DFT results

Q: What does r²SCAN give for ScBiSe3 (space group P21/m, No. 11)?
A: The hole effective mass (harmonic mean over directions) is 0.510 m₀, the Voigt–Reuss–Hill shear modulus is 15.14 GPa, the aggregate Young's modulus Y (VRH) is 38.88 GPa, the isotropic Poisson ratio (VRH) is 0.284 and the polycrystalline longitudinal sound velocity is 2.950 km/s.